Calculated properties

At the PBEsol on HSE06 geometries level, an Os substitutional on Hf in monoclinic HfO2 (space group #14) (charge -3, spin 1/2, about C1 symmetry, nucleus: Hf with 7 O at 2.05 to 2.21 Å, 3.52 Å from the atom with the most spin, mean of 2 alike) (remark: hardly checked against measurements for such a metal; this charge is never the stable one; the isotropic part lacks core polarization) shows an isotropic component of the ¹⁷⁷Hf hyperfine tensor of 11.2 MHz and an axial part (A∥ − A_iso)/2 of the ¹⁷⁷Hf hyperfine tensor of 0.79 MHz.